Nb₃VW₂ in P3m1, #156
functional: TM
volume: 16.3 Å³/atom

NO₂ScTi in I2₁2₁2₁, #24
functional: AM05
volume: 10.7 Å³/atom

Ti3Pt2PdIn2Al in Amm2
functional: SevenNet-l3i5 (machine-learned potential)
volume: 17.3 Å³/atom

Ba₃HfP₆Ti₂ in C2/m, #12
functional: GGA-PBEsol
volume: 22.4 Å³/atom

Mg2CdZnTe4 in Pmm2
functional: r²SCAN
volume: 32.8 Å³/atom

C₂N₃Zr₅ in P-6m2, #187
functional: HISS
volume: 12.6 Å³/atom

MgSSe₂Zn₂ in P3m1, #156
functional: PET-OMat-S (machine-learned potential)
volume: 19.1 Å³/atom

sodium zinc arsenate (NaZnAsO₄) in I-4, #82, +2% [100] uniaxial strain
functional: GGA-PBEsol
volume: 14.3 Å³/atom

Ba₂Br₆KTl in R3, #146
functional: r²SCAN
volume: 42.9 Å³/atom

PbS₄Sn₂Zn in Cm, #8, -3% isotropic strain within the (100) plane
functional: r2SCAN+SOC
volume: 25.2 Å³/atom

Cu₈Ir in I4/mmm, #139, -1.5% [110] uniaxial strain
functional: r²SCAN
volume: 11.8 Å³/atom

Ba₃OSi in Imma, #74
functional: r²SCAN
volume: 30.9 Å³/atom

Mg₂O₅Zn₃ in I-4m2, #119, -2% isotropic strain within the (001) plane
functional: r²SCAN
volume: 11.7 Å³/atom

BrHOPb in P6₃mc, #186
functional: r²SCAN
volume: 20.3 Å³/atom

Br₅Rb₂STa in I4mm, #107
functional: rev-vdW-DF2
volume: 31.7 Å³/atom

SSeZn₂ in P-4m2, #115
functional: WC
volume: 21.3 Å³/atom